When BrF2K3(100) surface (No. 71) (10.7-Å-thick slab) is calculated with DFT-LDA (remark: doubtful: it includes the strain energy of another functional's geometry), the surface energy per unit area is 0.37 J/m^2.
When GaPtTi(11-20) surface (No. 194) (8.7-Å-thick slab) is calculated with r²SCAN, the surface energy per unit area is 1.93 J/m^2.
When IrRh2(001) surface (No. 141) (22.8-Å-thick slab) is calculated with optB88-vdW (remark: doubtful: it includes the strain energy of another functional's geometry), the surface energy per unit area is 3.09 J/m^2.
When Fr2I6Th(10-10) surface (No. 164) (21.8-Å-thick slab) is calculated with PET-MAD-S 1.6 (machine-learned potential), the surface energy per unit area is 0.08 J/m^2.
We ran GGA-PBEsol on Ca2HfIr3(10-10) surface (No. 194) (9.8-Å-thick slab) and found that its surface energy per unit area is 1.52 J/m^2.
We ran SevenNet-0 (machine-learned potential) on N2PSnZr4(11-20) surface (No. 187) (6.7-Å-thick slab) and found that its surface energy per unit area is 1.37 J/m^2.
When Co3Cu3Ni(010) surface (No. 44) (7.0-Å-thick slab) is calculated with PET-OMat-S (machine-learned potential), the surface energy per unit area is 2.11 J/m^2.
We ran HSE on CuNi5(101) surface (No. 123) (4.8-Å-thick slab) (remark: doubtful: it includes the strain energy of another functional's geometry) and found that its surface energy per unit area is 1.39 J/m^2.